With MACE-MPA-0 (machine-learned potential), we obtain for TiMnSe₈ (P422) a V/N of 23 Å³/atom.

Calculations on Mg₃Pd₄Sn₂ (P3̄m1) with PET-MAD-S 1.6 (machine-learned potential) yield a V/N of 17 Å³/atom.

Calculations on VFeNi₂ (P4/mmm) (+1% biaxial strain in the (001) plane) with PBEsol (remark: doubtful) yield a V/N of 11 Å³/atom.

With PBEsol, we obtain for mercury(II) phosphide (P4₂/nmc) a V/N of 24 Å³/atom.

With r²SCAN, we obtain for Ba5Ga5Sn (P-6m2) (+1.2% biaxial strain in the (0001) plane) a V/N of 32 Å³/atom.

Calculations on Ca₂TiSnPN₃ (Pm) (+2.4% biaxial strain in the (001) plane) with r²SCAN yield a V/N of 15 Å³/atom.

With MS0, we obtain for Al₈Sb₇As (Fmm2) a V/N of 29 Å³/atom.

With HSE06, we obtain for BaPb₂Te₃ (P3̄m1) (+0.5% biaxial strain in the (0001) plane) a V/N of 38 Å³/atom.

Calculations on Ti3Mo4 (I4/mmm) (+0.8% biaxial strain in the (001) plane) with EAM (force field) yield a V/N of 16 Å³/atom.

With PBEsol, we obtain for argyrodite Li₆PS₅Cl a V/N of 20 Å³/atom.

Calculations on AuIn₂BiSe₂ (I4̄m2) with HSE06 yield a V/N of 31 Å³/atom.

Calculations on BaHgZn2 (R3m) with vdW-DF-cx yield a V/N of 25 Å³/atom.

With PBEsol, we obtain for AuSbSn (R-3m) a V/N of 26 Å³/atom.

Calculations on La3Cu4Al4 (I-43m) with PBEsol yield a V/N of 20 Å³/atom.

With GFN1-xTB (tight binding), we obtain for W2MoSe6 (P-6m2) (at 2 GPa) a V/N of 19 Å³/atom.

Calculations on Zr2B3 (Cmcm) (-1% uniaxial strain along [001]) with HISS yield a V/N of 11 Å³/atom.

Calculations on AgGaSe2O8 (C2/m) (+2.4% uniaxial strain along [001]) with r²SCAN yield a V/N of 14 Å³/atom.

With MS0, we obtain for ZnY₂SiN₄ (I4̄2m) a V/N of 14 Å³/atom.

Calculations on In3GaN4 (R-3m) (at 5 GPa) with PBEsol yield a V/N of 12 Å³/atom.

With PBEsol, we obtain for HgCd₃Se₂Te₂ (R3m) (-1% biaxial strain in the (10-10) plane) a V/N of 31 Å³/atom.

With SevenNet-0 (machine-learned potential), we obtain for MgAl₂SnO₆ (P3̄m1) a V/N of 12 Å³/atom.

Calculations on oxygen (P4₂/mnm) (at 8 GPa) with r2SCAN+D3(BJ) yield a V/N of 12 Å³/atom.

With r²SCAN, we obtain for LiCu₂F₄ (Fd3̄m) a V/N of 11 Å³/atom.

With PBEsol, we obtain for Cd₃Ag₂Zn₂P₄ (P3̄m1) a V/N of 19 Å³/atom.